When orthorhombic Cs3NaTe4 (Immm) (uniaxial strain ε = -1.6% along [001]) is calculated with DFT-PBEsol (remark: doubtful: the gap is so narrow that the bands may be crossed or inverted), the theoretical Eg (direct) is 0.649 eV.
We ran DFT-HSE06 on triclinic Mg4TiSnO8 (P-1) (-1% (001) biaxial strain) and found that its theoretical Eg (direct) is 4.358 eV.
When LaSb (F-43m) is calculated with vdW-DF, the theoretical Eg (direct) is 1.320 eV.
When rhombohedral KNaSr2Cl6 (R3) (uniaxial strain ε = +2.25% along [11-20]) is calculated with DFT (LDA), the theoretical Eg (direct) is 4.859 eV.
We ran DD-r2SCANH on hexagonal InS (P6_3/mmc) (under 8 GPa) and found that its theoretical Eg (direct) is 2.382 eV. Experimentally, InS (β, orthorhombic) at ambient pressure has a smallest direct gap of 2.58 eV.
We ran DFT-r2SCAN on Bi2PbO5 (Cmc21) and found that its theoretical Eg (direct) is 1.586 eV.
When C22H19NOSe (P1) (at 1 GPa) is calculated with HSE06+D3(BJ), the theoretical Eg (direct) is 3.100 eV.
We ran DFT-HSE06 on Zn3Al2S5Se (R3) (+1% biaxial strain in the (0001) plane) and found that its theoretical Eg (direct) is 3.372 eV, its median optical transition energy is 7.643 eV, its energy relative to the unstrained structure is 1.117 meV/atom and its average in-plane stress (tensile positive) is 0.963 GPa.
When R-phase BiFeO3 (sheared by +5.4% between the [0001] and [11-20] axes) is calculated with DFT-PBEsol, the theoretical Eg (direct) is 0.846 eV.
We ran rVV10 on C3I3N3 (R-3c) (at 3 GPa) and found that its theoretical Eg (direct) is 1.965 eV.
When monoclinic ZnWO4 (P2/c) (uniaxial strain ε = +2% along [001]) is calculated with DFT-HSE06, the theoretical Eg (direct) is 4.464 eV, the energy relative to the unstrained structure is 2.887 meV/atom and the uniaxial normal stress (compression negative) is 4.157 GPa.
When Cd3GeS3Te (Amm2) is calculated with DFT-HSE06, the theoretical Eg (direct) is 2.067 eV and the harmonic mean of the directional hole effective masses is 0.656 m_0.